First-principles data

At the RPBE level, cristobalite-type BPO₄ [No. 82] (-1.5% strain along [110], no Poisson relaxation) (remark: doubtful) shows a directional harmonic mean hole mass ⟨1/m_h*⟩⁻¹ of 3.869 mₑ.
At the WC level, a sheet of TiSe₂ (remark: doubtful) shows a workfunction of 5.45 eV.
At the GGA-PBE level, a sheet of ScTeCl (uniaxial strain ε_yy = +3.6%, y in-plane and ⊥ shortest lattice vector) shows a theoretical lowest direct bandgap of 2.245 eV.
At the PBE+D3(BJ) level, orthorhombic Ta₂WReS₈ [No. 25] (+2% biaxial strain in (010), no Poisson relaxation) shows a density of states N(E) averaged over approximately E_F ± 0.4 eV of 0.216 states/eV per atom, an E_strain of 11.54 meV per atom and a mean biaxial stress (tension positive) of 5.169 GPa.